Computed values

HSE06 (partly with r2SCAN force constants) + T-matrix gives the point defect Zr_Al in wurtzite AlN (#186) (q = -1, 2 unpaired spins) (remark: not checked against measurements; the defect's scattering is probably a little low; a charged defect's resonance can depend on the cell's size; leaves out scattering by the defect's spin or reorientation; from a small supercell, whose images affect the defect strongly) a lowest resonance frequency in phonon scattering from the phase shifts, including broad resonances of 4.1 THz.